Computed values

Calculations on ZrRuRhGa in F-43m, No. 216 with r2SCAN meta-GGA yield a unscreened plasma energy of free electrons of 1.56 eV, a lowest plasmon of 15.00 eV, a sunlight absorbed by an opaque piece of 48 %, a daylight through a 10 nm film of 24 % and a mean interband ε2 from 800 to 2500 nm of 29.

With r2SCAN+U, we obtain for Sc2AlMoO6 in R3, No. 146 a shear modulus of 90.4 GPa, a Young's modulus of 236 GPa, a Poisson ratio of 0.31, a density of 4.72 g/cm³, a hydrostatic bulk modulus of 202 GPa and a universal anisotropy index of 0.32.

With r2SCAN+rVV10, we obtain for wurtzite HgSe an absorption of a small sphere in water (400 to 700 nm) of 7.8 μm²/μm³ and an absorption of a small sphere in water (700 to 1350 nm) of 3.0 μm²/μm³.

With r2SCAN meta-GGA, we obtain for Sc2CS in R-3m, No. 166 a calculated band gap of 0.0 eV.

With HSE06 hybrid DFT, we obtain for SrSbO2Te in Cmcm, No. 63 a calculated least direct gap of 0.55 eV.

With r2SCAN meta-GGA, we obtain for Ba2AcPaN4 in P2/m, No. 10 a volume of 20 Å³/atom.

Calculations on SrLaAgSe3 in Cmcm, No. 63 with r2SCAN+rVV10 yield a distance to the next valence band of 0.00 eV.

With r2SCAN meta-GGA, we obtain for Na2InO2F in Pmmn, No. 59 an energy of formation of -2.2 eV/atom.

Calculations on Y3Ag2Ga4 in C2/m, No. 12 with r2SCAN meta-GGA yield an elastic constant (C46) of -3.6 GPa.

Calculations on ErFe4Al8 in I4/mmm, No. 139 with r2SCAN meta-GGA yield a states at the Fermi level per eV per atom of its element (Er 5d) of 0.50, a states at the Fermi level per eV per atom of its element (Fe 3d) of 0.86 and a states at the Fermi level per eV per atom of its element (Al 3p) of 0.18.

With r2SCAN+U+rVV10, we obtain for Rb5CrCl8 in Cmmm, No. 65 an electron density of states mass of 9.6 m_e, an effective density of conduction states at 300 K of 7.4e+20 per cm³, a distance to the next conduction band of its spin of 0.08 eV, a distance to the conduction bottom of the other spin of 1.43 eV, a hole mass of 11 m_e and a hole density of states mass of 9.2 m_e.

Calculations on CaNi6In6 in Immm, No. 71 with r2SCAN meta-GGA yield a log moment slope with log volume of 10.0 and a hydrostatic bulk modulus of 113 GPa.

Calculations on SrPdSnSi2 in I4mm with r2SCAN meta-GGA yield a mean interband ε2 from 800 to 2500 nm of 26.

Calculations on BiRhS2 in P3m1, No. 156 with r2SCAN+rVV10 yield a resistivity times mean free path along worst axis of 248 ×10⁻¹⁶ Ω m².

Calculations on YRh5P2 in Immm, No. 71 with r2SCAN meta-GGA yield a plasma frequency of 3.55 eV, a rms Fermi velocity of 3.60 ×10⁵ m/s, a resistivity times mean free path of 15.5 ×10⁻¹⁶ Ω m², a lowest plasma frequency of 3.21 eV, a highest plasma frequency of 4.02 eV and a resistivity times mean free path along best axis of 13.0 ×10⁻¹⁶ Ω m².

Calculations on Ga2Se5 in C2/m, No. 12 with r2SCAN+rVV10 yield a shear modulus of 16.1 GPa, a Young's modulus of 39.3 GPa, a Poisson ratio of 0.23, a density of 5.10 g/cm³, a hydrostatic bulk modulus of 20.6 GPa and a universal anisotropy index of 2.0.